DFT results

orthorhombic Co2TmSi (space group Pnma); DFT-PBE; cell volume per atom: 14.5 Å³ per atom